First-principles data

At the ωB97M-V/SMD//B3LYP-D4 level, In–Sb bond oxidation in In(OH)2(H2O)-SbH2 (InSb cluster model) by aqueous Br2 (3 further explicit waters, etchant at 1 mol/L) (remark: this method missed its lab check; includes the metal's uptake of water; the metal may hold too few waters) shows an electronic complexation energy (reactant complex minus separated reactants) of -46.9 kJ/mol and an E_el(product complex) − E_el(separated reactants) of -361.5 kJ/mol. At the ωB97M-V/SMD//B3LYP-D4 level, Si–O bond scission in Si(OH)F2-OSi(OH)3, a molecular model of SiO2, via acidic hydrolysis with H3O⁺ in water (3 further explicit waters, etchant at 1 mol/L, associative path) (remark: this method missed its lab check; probably too high, as the hydronium must stay beside the bond) shows an electronic complexation energy (reactant complex minus separated reactants) of -50.8 kJ/mol, a ΔE‡_el (separated reactants → TS1, Si-O bond formation) of -25.1 kJ/mol, an electronic energy of intermediate 1 (adduct) referenced to the infinitely separated reactants of -39.7 kJ/mol, a second-step (H transfer) transition-state electronic energy relative to the reactants at infinite separation of 9.0 kJ/mol, an electronic energy of the second intermediate (adduct) relative to the isolated reactants of 5.3 kJ/mol and an electronic energy of TS3 (H transfer) relative to the separated reactants of 13.1 kJ/mol. According to ωB97M-V/SMD//B3LYP-D4, the Si–N bond-breaking reaction between OH⁻ and a cluster mimicking silicon nitride (Si(NHSiH3)(NH2)2-NH2) under aqueous conditions (3 further explicit waters, etchant at 1 mol/L, associative path) (remark: this method missed its lab check) has an electronic complexation energy (reactant complex minus separated reactants) of -40.0 kJ/mol, a ΔE‡_el (separated reactants → TS1, Si-O bond formation) of -6.9 kJ/mol, an electronic energy of intermediate 1 (adduct) referenced to the infinitely separated reactants of -45.2 kJ/mol, a second-step (H transfer) transition-state electronic energy relative to the reactants at infinite separation of -33.1 kJ/mol, an electronic energy of the second intermediate (adduct) relative to the isolated reactants of -60.4 kJ/mol and an electronic energy of TS3 (Si-N bond cleavage) relative to the separated reactants of -55.5 kJ/mol. According to ωB97M-V/SMD//B3LYP-D4, the aqueous cleavage of the Si-C bond of Si(OH)3-C≡CH (a cluster model of a low-k film, as made or after a plasma) by OH⁻ (3 further explicit waters, etchant at 1 mol/L, associative path) (remark: this method missed its lab check) has an electronic complexation energy (reactant complex minus separated reactants) of -92.2 kJ/mol, a relative electronic energy of TS1 (Si–O formation and H transfer, separated reactants set to zero) of -43.6 kJ/mol, an electronic energy of the intermediate (IM, adduct) relative to the separated-reactant asymptote of -89.0 kJ/mol, a relative electronic energy of transition state 2 (Si-C scission and H transfer, separated reactants as zero) of -63.0 kJ/mol and an E_el(product complex) − E_el(separated reactants) of -137.2 kJ/mol.